DFT results

harmonic transition-state theory on r2SCAN+rVV10//rev-vdW-DF2 predicts that the reaction CF2O* → CFO* + F* on Pt(111) (remark: the same calculation in rev-vdW-DF2 missed its lab check on barriers) has a log10 k_fwd (s⁻¹) at 200 °C of 9.5, a log10 k_fwd (s⁻¹) at 300 °C of 9.6, a log10 k_fwd (s⁻¹) at 400 °C of 9.7, a log10(k_rev/s⁻¹) at 300 °C, per site at unit coverages of 8.3 and a reactive sticking coefficient at 300 °C (log10) of -2.9.
harmonic transition-state theory on rev-vdW-DF2 gives the reaction Mo(EtCp)* → Mo* + (EtCp)* on Mo(110) (remark: this method missed its lab check on barriers; an adsorbate's ring lies on the surface, and has nearly left its metal) a log10 k_fwd (s⁻¹) at 200 °C of 9.8, a log10 k_fwd (s⁻¹) at 300 °C of 10.4 and a log10 k_fwd (s⁻¹) at 400 °C of 10.8.
harmonic transition-state theory on optB88-vdW//rev-vdW-DF2 gives the reaction Ir(CH2CHCHCH2)(Cp)* → Ir(CH2CHCCH2)(Cp)* + H* on Ir(211) precovered with 7.7 O per nm² (in-plane cell area 1.82 nm²) (remark: the same calculation in rev-vdW-DF2 missed its lab check on clean surfaces' barriers; the barrier may be too high, as the path starts above the reactants' lowest state; may be too fast, as any rise to the separated fragments isn't counted) a log10 k_fwd (s⁻¹) at 200 °C of -1.5, a log10 k_fwd (s⁻¹) at 300 °C of 1.0, a log10 k_fwd (s⁻¹) at 400 °C of 2.8 and a log10 of the reactive sticking probability at 300 °C, assuming no blocking by the layer of 0.0.
harmonic transition-state theory on rev-vdW-DF2 predicts that the reaction SiH(CH3)3* → SiH(CH3)2* + CH3* on Ru(0001) precovered with 9.8 O per nm² (1.02 nm² cell) (remark: this method missed its lab check on clean surfaces' barriers; the barrier may be too high, as the path starts above the reactants' lowest state; the layer rearranges into a higher form than its reference, and a lower one may exist; DFT didn't follow the whole path; may be too fast, as any rise to the separated fragments isn't counted) has a log10 k_fwd (s⁻¹) at 200 °C of -5.6, a log10 k_fwd (s⁻¹) at 300 °C of -2.7 and a log10 k_fwd (s⁻¹) at 400 °C of -0.7.